Simulation summary

HSE06 on r2SCAN+rVV10 geometries predicts that wurtzite GaN, 180° domain wall, (11-20) wall plane (armchair domain wall between opposite polarities, -3% biaxial strain transverse to the polar axis) (remark: not checked against measurements) has a domain wall energy density of 430.6 mJ/m² and a Peierls barrier of the domain wall per unit area of 403.2 mJ/m².